{"compound": "Mn2PdO6", "space_group": "Pnnm", "method": "r²SCAN+U", "E_form [eV atom⁻¹]": -1.39}